Computed values

With optB86b-vdW, we obtain for trigonal Ge3TeSe2 (P-3m1) a volumetric mass density of 5.49 g/cm^3, an energy relative to competing phases of 21 meV per atom and a density of states at the Fermi level of 0.09 per eV per atom.
Calculations on tetragonal La4Ni3Sb8 (I-42m) with r2SCAN+rVV10 yield a volumetric mass density of 7.35 g/cm^3, an energy relative to competing phases of 15 meV per atom, an atomization energy per atom of 4.51 eV atom⁻¹ and a density of states at the Fermi level of 0.52 per eV per atom.
Calculations on cubic Ba3SrO4 (Pm-3m) with r2SCAN meta-GGA yield a volumetric mass density of 5.74 g/cm^3, an energy relative to competing phases of 36 meV per atom and an atomization energy per atom of 5.19 eV atom⁻¹.
With r2SCAN+rVV10, we obtain for monoclinic Ca4In3Ge4 (C2/m) a volumetric mass density of 5.00 g/cm^3, an energy relative to competing phases of 18 meV per atom, an atomization energy per atom of 3.61 eV atom⁻¹ and a density of states at the Fermi level of 0.27 per eV per atom.